Calculated properties

compound  functional  calculated lower sheet's gap [eV]  calculated upper sheet's gap [eV]
1L-WS₂/1L-Bi₂Se₃  HSE06 with r²SCAN's spin-orbit shift  0.915  2.04